Simulation summary

The (001) surface of WNi4 (space group I4/m) (7.1 Å film) was studied in GGA-PBE, where its specific surface energy equals 2.68 J m-2.
The (100) surface of orthorhombic Pd2InSb (space group Pmn21) (5.9 Å slab) was studied in GGA-PBEsol, where its specific surface energy equals 1.15 J m-2.
The (010) surface of monoclinic ordered ZnS0.5Se0.5 (space group Cm) (9.7 Å slab) was studied in PET-OMAD-S (machine-learned potential), where its specific surface energy equals 0.44 J m-2.
The (010) surface of NbWMo2 (space group Cmm2) (9.1 Å film) was studied in PET-MAD-S 1.6 (machine-learned potential), where its specific surface energy equals 2.89 J m-2.
The (010) surface of monoclinic ordered Zr0.25Ti0.75N (space group C2/m) (7.6 Å slab) was studied in r²SCAN+D3(BJ) (remark: doubtful: it includes the strain energy of another functional's geometry), where its specific surface energy equals 3.39 J m-2.
The (110) surface of cubic NbNiSi (space group F-43m) (9.8 Å slab) was studied in GGA-PBE (remark: doubtful: it includes the strain energy of another functional's geometry), where its specific surface energy equals 1.69 J m-2.
The (11-20) surface of 4H-ZnS (space group P63mc) (7.6 Å film) was studied in r2SCAN meta-GGA (remark: doubtful: it includes the strain energy of another functional's geometry), where its specific surface energy equals 0.52 J m-2.
The (100) surface of α-cristobalite SiO2 (space group P41212) (5.0 Å film) was studied in DFT-LDA (remark: doubtful: it includes the strain energy of another functional's geometry), where its specific surface energy equals 0.77 J m-2. In experiments on SiO2 (amorphous), the mean surface energy is 0.259 J/m² (296 K, heat of solution).
Within GGA-PBE, the (001) surface of orthorhombic PtSi (12.0 Å slab) is found to have a specific surface energy of 1.44 J m-2.
Within GGA-PBEsol, the (010) surface of orthorhombic ordered W0.5Mo0.5 (space group Cmmm) (8.9 Å slab) is found to have a specific surface energy of 3.37 J m-2.
The (010) surface of orthorhombic ordered Zr0.5Ti0.5O2 (space group P21212) (10.3 Å slab) was studied in revPBE (remark: doubtful: it includes the strain energy of another functional's geometry), where its specific surface energy equals 0.93 J m-2.
The (100) surface of LaCuOSe (space group P4/nmm) (4.0 Å film) was studied in GGA-PBEsol, where its specific surface energy equals 0.74 J m-2.
Within DFT-LDA, the (001) surface of MnP-type PdGe (space group Pnma) (12.7 Å film) (remark: doubtful: it includes the strain energy of another functional's geometry) is found to have a specific surface energy of 1.55 J m-2.
Within GGA-PBEsol, the (110) surface of half-Heusler YAuPb (7.1 Å slab) is found to have a specific surface energy of 1.20 J m-2.
The (10-10) surface of omega-phase Ti (18.5 Å slab) was studied in GGA-PBE, where its specific surface energy equals 2.40 J m-2. Experimentally, Ti (phase not stated) has a mean surface energy of 1.7 J/m² (high temperature, printed temperature unit doubtful).
The (010) surface of monoclinic ordered Hf0.5Zr0.5Si (space group P21/m) (7.6 Å slab) was studied in SevenNet-0 (machine-learned potential), where its specific surface energy equals 1.96 J m-2.
The (001) surface of Co2GeSi (space group P21) (13.5 Å film) was studied in SevenNet-l3i5 (machine-learned potential), where its specific surface energy equals 1.59 J m-2.
Within GGA-PBEsol, the (001) surface of Fe (space group Fm-3m) (3.4 Å film) (remark: doubtful) is found to have a specific surface energy of 2.83 J m-2. In experiments on Fe (phase not stated), the mean surface energy is 1.95 J/m² (crystal-vapor).
The (010) surface of orthorhombic Ga2AlP3 (space group Imm2) (5.8 Å slab) was studied in PET-OMat-S (machine-learned potential), where its specific surface energy equals 0.78 J m-2.
The (110) surface of alpha-Ta (18.5 Å slab) was studied in MACE-MPA-0 (machine-learned potential), where its specific surface energy equals 2.21 J m-2. Experiment gives Ta (Im-3m) a mean surface energy of 2.5 J/m² (at the melting point).
The (11-20) surface of rhombohedral NaBiS2 (space group R-3m) (8.0 Å slab) was studied in DFT-LDA, where its specific surface energy equals 0.59 J m-2.
The (110) surface of rock-salt LaSe (10.6 Å slab) was studied in r2SCAN meta-GGA, where its specific surface energy equals 0.98 J m-2.
Within DFT-LDA, the (110) surface of tetragonal NbMoCr2N2 (space group P4mm) (8.5 Å slab) (remark: doubtful: it includes the strain energy of another functional's geometry) is found to have a specific surface energy of 2.43 J m-2.
The (110) surface of tetragonal WSi2 (space group I4/mmm) (13.6 Å film) was studied in r2SCAN meta-GGA (remark: doubtful: it includes the strain energy of another functional's geometry), where its specific surface energy equals 2.40 J m-2.